DFT results

With DFT-r2SCAN, we obtain for orthorhombic Zn<sub>2</sub>PN<sub>3</sub> (Cmc2<sub>1</sub>) a mean linear expansion coefficient α at 1000 K of 7.3 ppm/K and a mean linear expansion coefficient α at 1300 K of 7.5 ppm/K.
Calculations on wolframite-type gallium orthotantalate with DFT-r2SCAN yield a mean linear expansion coefficient α at 1000 K of 6.8 ppm/K and a mean linear expansion coefficient α at 1300 K of 6.9 ppm/K.